crystal  space group  case  experiment  method  result
Rb2AuCuSe2  C2/m  on the lattice of Rb2AuCuTe2  -  r2SCAN  lowest optical phonon at the zone centre (negative if imaginary) 26.06 cm⁻¹
BiSb3Se6  Cm  -  -  r2SCAN+D3(BJ)  lowest optical phonon at the zone centre (negative if imaginary) 43.02 cm⁻¹
SrTiO3  R-3  +1.5% biaxial strain in the (10-10) plane  unstrained SrTiO3 (Pm-3m): refractive index 2.3977 (at 610 nm); unstrained SrTiO3 (perovskite, Pm-3m): electronic permittivity 5.2  PBEsol  lowest optical phonon at the zone centre (negative if imaginary) 127.6 cm⁻¹; mean electronic relative permittivity 4.654; long-wavelength refractive index (mean over directions) 2.157
CdSnZn2Te4  I-4  under uniaxial strain of +1.5% in the [001] direction  -  PBEsol  lowest optical phonon at the zone centre (negative if imaginary) 24.41 cm⁻¹
In5P2AsBi2  R3m  same cell size and shape as In5P2AsSb2  -  MACE-MPA-0 (machine-learned potential)  lowest optical phonon at the zone centre (negative if imaginary) 15.79 cm⁻¹
Mo2Cr3Fe  R-3m  at 4 GPa  -  HSE06  lowest optical phonon at the zone centre (negative if imaginary) 112.8 cm⁻¹
HgPbF6  R-3  -  -  AM05  lowest optical phonon at the zone centre (negative if imaginary) 45.60 cm⁻¹
CaGa2TiO6  R3  -  -  MACE-MPA-0 (machine-learned potential)  lowest optical phonon at the zone centre (negative if imaginary) 128.9 cm⁻¹